Simulation summary

| Compound | Symmetry | Case | Theory | Remark | Result |
|---|---|---|---|---|---|
| MoO$_4$Sn | I4$_1$/a, #88 | - | r²SCAN with independent particles and HSE06's gap, where absorption reaches 1 per μm | by direct transitions alone, 0.21 eV above the indirect gap | photon energy at which the absorption coefficient reaches 1 μm⁻¹ 2.65 eV |
| NiAs-type ScTe | - | - | G0W0 from r²SCAN | - | G0W0 electron lifetime at 2 eV 1.6 fs; λ$_{IMFP}$ of electrons at an energy of 2 eV (G0W0) 0.4 nm; λ$_{IMFP}$ of electrons at an energy of 5 eV (G0W0) 0.6 nm; τ$_h$ at 2 eV (G₀W₀) 15.8 fs; hole λ$_{inel}$ (2 eV, G₀W₀) 7.4 nm |
| Be$_4$CuPd | F$\bar{4}$3m, #216 | - | r2SCAN | - | bulk modulus K 160 GPa |
| AcLa$_2$Po$_3$ | P$\bar{3}$m1, #164 | - | r²SCAN, from the optical spectrum | - | Drude plasma frequency 4.40 eV |
| BiSbTe$_2$Y$_2$ | P4/nmm, #129 | - | r²SCAN+rVV10 | - | bulk modulus K 65 GPa |
| PbBiTe4 | P-3m1 | - | HSE06 | - | calculated direct gap E$_g$^dir 0.80 eV |
| FeKO$_4$Pt | P2/m, #10 | temperature: 300 | Boltzmann equation in PET-OMat, on a structure that the potential relaxed and DFT didn't | - | mean LTC at room temperature (phonon Boltzmann equation, machine-learned force field) 8.86 W/mK; lattice thermal conductivity along the most conductive direction at room temperature from the Boltzmann transport equation with a machine-learned potential 16.75 W/mK; lattice contribution to the thermal conductivity at room temperature, minimized over direction (Boltzmann equation, ML interatomic potential) 2.12 W/mK; max-to-min anisotropy ratio of the phonon thermal conductivity at room temperature from BTE calculations with a machine-learned force field 7.89; directionally averaged lattice thermal conductivity κ$_L$ of the isotopically pure crystal at room temperature from the phonon BTE with an ML potential 8.93 W/mK; average phonon broadening relative to mode frequency at room temperature from the BTE with a machine-learning force field 2.02 % |
| Sc8Hf3TaN12 | C2 | - | r2SCAN | - | formation enthalpy -2.10 eV per atom |